{"compound": "K2PtH4", "space_group": "No. 136", "method": "DFT (r2SCAN)", "rms vibrational amplitude of potassium along a single axis at T = 0 K [Å]": 0.066, "rms vibrational amplitude of platinum along a single axis at T = 0 K [Å]": 0.041, "rms vibrational amplitude of hydrogen along a single axis at T = 0 K [Å]": 0.150}
{"compound": "Ba2MnSe3", "space_group": "Pnma", "method": "r²SCAN+rVV10", "rms vibrational amplitude of barium along a single axis at T = 0 K [Å]": 0.040, "rms vibrational amplitude of manganese along a single axis at T = 0 K [Å]": 0.048, "rms vibrational amplitude of selenium along a single axis at T = 0 K [Å]": 0.045}
{"compound": "SrZnSbF", "space_group": "P4/nmm", "method": "DFT (r2SCAN)", "rms vibrational amplitude of strontium along a single axis at T = 0 K [Å]": 0.045, "rms vibrational amplitude of zinc along a single axis at T = 0 K [Å]": 0.052, "rms vibrational amplitude of antimony along a single axis at T = 0 K [Å]": 0.041, "rms vibrational amplitude of fluorine along a single axis at T = 0 K [Å]": 0.065}
{"compound": "LaSiP3", "space_group": "No. 14", "method": "DFT (r2SCAN)", "rms vibrational amplitude of lanthanum along a single axis at T = 0 K [Å]": 0.037, "rms vibrational amplitude of silicon along a single axis at T = 0 K [Å]": 0.049, "rms vibrational amplitude of phosphorus along a single axis at T = 0 K [Å]": 0.051}